Gd₃MnAlS₇ (space group P6₃)
functional: r²SCAN and HSE06
largest shear thickness coupling k2: 5.3 %
largest clamped film e31f: 0.51 C/m²
largest harvesting figure: 1.8 GPa

MgS (space group F-43m)
functional: r2SCAN
largest shear thickness coupling k2: 4.9 %
largest clamped film e31f: 0.31 C/m²
largest harvesting figure: 1.7 GPa

CdBeTe₂ (space group Pna2₁)
functional: r²SCAN+rVV10 and r²SCAN
largest shear thickness coupling k2: 0.2 %
largest clamped film e31f: 0.08 C/m²
largest harvesting figure: 0.07 GPa

GeSi7 (space group P-43m)
functional: r2SCAN
largest shear thickness coupling k2: 0.0 %
largest clamped film e31f: 0.01 C/m²
largest harvesting figure: 0 GPa

CrTa₂O₅N (space group Pmn2₁)
functional: r²SCAN+U and HSE06
largest shear thickness coupling k2: 4.2 %
largest clamped film e31f: 1.29 C/m²
largest harvesting figure: 4.7 GPa

SrZrSi₂O₇ (space group C2)
functional: r2SCAN
largest shear thickness coupling k2: 5.9 %
largest clamped film e31f: 1.09 C/m²
largest harvesting figure: 9.3 GPa

Ga₇S₁₀ (space group R32)
functional: r2SCAN
largest shear thickness coupling k2: 0.4 %
largest clamped film e31f: 0.11 C/m²
largest harvesting figure: 0.16 GPa

hexagonal gallium sesquisulfide
functional: r2SCAN
largest shear thickness coupling k2: 0.4 %
largest clamped film e31f: 0.15 C/m²
largest harvesting figure: 0.2 GPa

Cd₄Be₃Si₃O₁₂Se (space group P4̄3n)
functional: r2SCAN
largest shear thickness coupling k2: 1.1 %
largest clamped film e31f: 0.22 C/m²
largest harvesting figure: 0.72 GPa

KZnAs (space group P-6m2)
functional: r²SCAN+rVV10 and r²SCAN
largest shear thickness coupling k2: 0.3 %
largest clamped film e31f: 0.15 C/m²
largest harvesting figure: 0.19 GPa

BaCu2F8 (space group C2)
functional: r2SCAN
largest shear thickness coupling k2: 3.9 %
largest clamped film e31f: 0.27 C/m²
largest harvesting figure: 1.1 GPa

bismuth orthotantalate (space group Pnc2)
functional: r2SCAN
largest shear thickness coupling k2: 34.1 %
largest clamped film e31f: 2.55 C/m²
largest harvesting figure: 15.8 GPa